formula & system & theory & remark & segregation energy ΔE$_{seg}$ from a bulk Ru substitutional site (negative if bound) [eV] \\
\hline
Pd at the Σ7 (0001) twist grain boundary in hcp Ru & substituting on the most open Ru site, one solute atom per 1.33 nm² & r2SCAN meta-GGA & this method missed its lab check & -0.44 \\